First-principles data

PET-OMAD predicts that 2H-LiNbS2 [P63/mmc] has a rise of pressure for each kelvin at fixed volume and 300 K by a learned potential of 3.07 MPa/K.
phonons alone in PBEsol, at 300 K predicts that B2Nb2Ti [P4/mbm] has a mean free path of electrons at 300 K of 5.9 nm.